{"compound": "RuPdGa2", "space_group": "P4/mmm", "method": "PBEsol", "atomic volume [Å^3/atom]": 13.8}
{"compound": "P4N6O", "space_group": "Pnnm", "system": "substitutional germanium on the phosphorus site (next to 4 N), 1 in every 16 substituted", "method": "PBEsol", "substitutional energy [eV]": 3.40}
{"compound": "Mg2BeRh5B2", "space_group": "P4/mbm", "system": "substitutional gallium on the boron site, 1 in every 8 substituted", "method": "optPBE-vdW", "density of states within about 0.4 eV of the Fermi energy [states/eV per atom]": 0.376}
{"compound": "Ca3Y3AgS8", "space_group": "R-3m", "system": "neutral calcium vacancy, supercell of 30 atoms", "method": "PBEsol", "remark": "doubtful: the moment doesn't fit the electron count, so bands are partly filled on this k-mesh", "net spin magnetisation per cell [μB]": 0.500, "highest spin magnetic moment among all atomic sites [μB]": 0.060}
{"compound": "Mn4CrSe8", "space_group": "R-3m", "method": "HSE06", "highest spin magnetic moment among all atomic sites [μB]": 4.356}
{"compound": "IrAsTe", "space_group": "P21/c", "system": "(001)-oriented surface, slab thickness = 6.2 Å", "method": "r2SCAN", "E_surf [J/m^2]": 0.96}
{"compound": "Bi2Ti4O11", "space_group": "C2/m", "system": "substitutional zirconium on the titanium site (site 2 of 2), 1 in every 8 substituted", "method": "LDA+U", "calculated max. energy gap near E_F [eV]": 2.311, "calculated energy gap between occupied and unoccupied states [eV]": 2.311, "experimental value": "undoped Bi2Ti4O11 (monoclinic, C2/c): optical gap = 3.24 eV (powder, UV-Vis diffuse reflectance)"}
{"compound": "LiMnO2", "space_group": "Fddd", "method": "PBEsol+DMFT", "largest long-lived d-shell local moment in the paramagnetic state [μB]": 3.873, "instantaneous d-shell moment (maximum over sites) [μB]": 3.952}
{"compound": "Hf4ZrSe10", "space_group": "C2/m", "method": "rev-vdW-DF2", "directionally averaged hole effective mass (harmonic mean) [m_0]": 0.278}
{"compound": "ZnGeN2", "space_group": "R3m", "system": "(11-20)-oriented surface, slab thickness = 6.4 Å", "method": "HSE06", "ionization potential [eV]": 6.29}
{"compound": "MnFe2Al", "space_group": "F-43m", "system": "neutral Fe vacancy (next to 4 Al and 4 Fe), 32-atom cell", "method": "HSE06", "density of states within about 0.4 eV of the Fermi energy [states/eV per atom]": 0.335, "spin polarisation near the Fermi level [%]": -5.58, "net spin magnetisation per cell [μB]": 20.92, "highest spin magnetic moment among all atomic sites [μB]": 3.845}
{"compound": "LaYS3", "space_group": "P21/m", "system": "(110)-oriented surface, slab thickness = 10.6 Å", "method": "HSE06", "ionization potential [eV]": 6.48}
{"compound": "LaRh2P2", "space_group": "P4/nmm", "system": "(100)-oriented surface, slab thickness = 6.2 Å", "method": "r2SCAN", "density of states within about 0.2 eV of the Fermi energy [states/eV per atom]": 0.494}
{"compound": "Ta2Se3", "space_group": "P21/m", "method": "PBEsol", "atomic volume [Å^3/atom]": 19.4}
{"compound": "gamma-GaSe", "system": "substitutional iron on the selenium site (site 2 of 2), 1 in every 14 substituted", "method": "TM", "remark": "doubtful: the moment doesn't fit the electron count, so bands are partly filled on this k-mesh", "net spin magnetisation per cell [μB]": 2.331, "highest spin magnetic moment among all atomic sites [μB]": 2.598}
{"compound": "Cs4CrTe4", "space_group": "I-42m", "method": "PBEsol", "remark": "doubtful", "electron effective mass m* [m_0]": 1.64}
{"compound": "MgPbSSe", "space_group": "P-6m2", "system": "(11-20)-oriented surface, slab thickness = 10.0 Å", "method": "SCAN", "electron affinity (EA) [eV]": 4.03}
{"compound": "Ba4SrIn6", "space_group": "P-6m2", "system": "neutral indium vacancy (5-fold site), supercell of 33 atoms", "method": "r2SCAN+rVV10", "density of states within about 0.4 eV of the Fermi energy [states/eV per atom]": 0.577}
{"compound": "Zr8C3N2", "space_group": "C2/m", "system": "neutral carbon vacancy (site 1 of 2), 26-atom cell, μ_i = μ_i(pure element)", "method": "HSE06", "remark": "doubtful: it includes the strain energy of another functional's geometry", "formation energy E_f [eV]": 2.68}
{"compound": "Pb6S2Se3Te", "space_group": "C2/m", "system": "substitutional phosphorus on the sulfur site, dopant: P, 25%", "method": "r2SCAN", "length of lattice vector a [Å]": 18.98, "unit cell dimension b [Å]": 4.346, "c-axis lattice parameter [Å]": 8.723, "avg. dopant–NN distance (6 neighbors) [Å]": 2.935, "volumetric strain based on volume per atom [%]": -0.868}
{"compound": "NiSe2", "space_group": "I41/amd", "system": "Fe substituting for Ni, 1 in 8", "method": "PBEsol", "length of lattice vector a [Å]": 6.879, "c-axis lattice parameter [Å]": 9.700, "avg. dopant–NN distance (6 neighbors) [Å]": 2.349, "volumetric strain based on volume per atom [%]": 0.033}
{"compound": "In6PSb5", "space_group": "C2/m", "system": "(100)-oriented surface, slab thickness = 12.9 Å", "method": "PBEsol", "calculated bandgap energy [eV]": 0.00}
{"compound": "L21 ThAu2In", "system": "(110)-oriented surface, slab thickness = 12.5 Å", "method": "r2SCAN", "calculated bandgap energy [eV]": 0.00}
{"compound": "Zr4CoPt", "space_group": "P4/mcc", "system": "(101)-oriented surface, slab thickness = 8.3 Å", "method": "r2SCAN", "work function φ [eV]": 3.57}
{"compound": "MgV2O2F8", "system": "neutral fluorine vacancy (site 2 of 3) in a sheet, supercell of 26 atoms", "method": "r2SCAN", "remark": "doubtful", "electron affinity (EA) [eV]": 6.58}
{"compound": "Sr3Au2Ga4", "space_group": "C2/m", "system": "(010)-oriented surface, slab thickness = 4.5 Å", "method": "HSEsol", "density of states within about 0.2 eV of the Fermi energy [states/eV per atom]": 0.321}
{"compound": "B20 PdAl", "system": "substitutional iridium on the aluminum site, 1 in every 16 substituted", "method": "optB88-vdW", "remark": "doubtful: it includes the strain energy of another functional's geometry", "substitutional energy [eV]": 2.40}
{"compound": "VW8", "space_group": "I4/mmm", "system": "(100)-oriented surface, slab thickness = 9.4 Å", "method": "HSE06", "work function φ [eV]": 4.11}
{"compound": "ScCo4Sn2Ge4", "space_group": "I-42m", "method": "r2SCAN+rVV10", "enthalpy of formation [eV atom⁻¹]": -0.21}
{"compound": "Ti4Co7Ge6", "space_group": "Im-3m", "system": "substitutional gold on the cobalt site (4-fold site), 1 in every 14 substituted", "method": "PBEsol", "density of states within about 0.4 eV of the Fermi energy [states/eV per atom]": 0.847}
{"compound": "BaSe2S", "space_group": "P-421m", "system": "substitutional calcium on the barium site, 1 in every 8 substituted", "method": "HSE06", "remark": "doubtful: it includes the strain energy of another functional's geometry", "substitutional energy [eV]": 0.95}
{"compound": "ZrPt7Ge2", "space_group": "I4/mmm", "system": "(100) surface, 4.0 Å film", "method": "r2SCAN+D3(BJ)", "density of states within about 0.2 eV of the Fermi energy [states/eV per atom]": 0.611}